Calculated properties

| Compound | Symmetry | Method | Result |
|---|---|---|---|
| IrAgO3 | Fd-3m | DFT-r2SCAN | highest magnetic moment on any atom 0.46 μB; μ0M 0.00 T; absolute spin polarisation at the Fermi level 0.00 %; E(lowest non-FM order) − E(FM) -4 meV per magnetic atom |
| trirutile Al2TeO6 | - | r²SCAN+rVV10 | crystal density 5.37 g/cm³; formation energy with respect to competing phases -132 meV/atom; cohesive energy Ec 5.46 eV per atom |